Simulation summary

tetragonal Ac2Ba2CrFeO12Ti2 in I-42d was studied in r²SCAN, where its highest magnetic moment on any atom equals 3.89 μB, its net magnetization equals 0.00 T and its energy advantage of parallel spin alignment over the best alternative arrangement equals -26 meV per magnetic atom.